Calculated properties

DFT (r2SCAN) predicts that RuMg3La (P21/m, No. 11) has a CIELAB lightness L* of 80, a CIELAB a* of 2, a b* of 0.00 and a chroma (C*_ab) of 2. DFT (r2SCAN) gives CuZr5Ge3 (P63/mcm, No. 193) a CIELAB lightness L* of 75, a CIELAB a* of -1, a b* of 2 and a chroma (C*_ab) of 3.